Simulation summary

* α-aluminum(III) oxide, arsenic on the aluminum site (As_Al), charge state +2, free-carrier scattering neglected, defect concentration 1 × 10²⁰ cm⁻³, directionally averaged: r²SCAN + T-matrix and Boltzmann transport (remark: this method missed its lab check on dopants that give free carriers; the defect's scattering is probably a little low) lattice thermal conductivity (T = 300 K, boundary mean free path Λb = 20 nm) 11.4 W/m-K, lattice thermal conductivity (T = 300 K, boundary mean free path Λb = 100 nm) 18.4 W/m-K, lattice thermal conductivity (T = 300 K, boundary mean free path Λb = 1000 nm) 27.2 W/m-K
* Au3Zr [No. 59], structure optimized with r2SCAN, axes chosen so that b > c > a: HSE06 + Boltzmann transport with a constant relaxation time (remark: the same calculation in r2SCAN missed its lab check on Hall coefficients for a constant mean free path; the mean Hall coefficient's sign depends on the scattering that is assumed; so anisotropic that a polycrystal's value can lie far from the mean) weak-field ordinary Hall coefficient at 295 K with the magnetic field along the a axis -2.98 ×10⁻¹⁰ m³/C, ordinary low-field Hall coefficient RH for B ∥ b at 295 K (negative for electrons) -1.08 ×10⁻¹⁰ m³/C, low-field ordinary Hall coeff. (295 K, B ∥ c, n-type negative) -1.65 ×10⁻¹⁰ m³/C, direction-averaged ordinary low-field Hall coefficient RH at 295 K (negative for electrons) -1.90 ×10⁻¹⁰ m³/C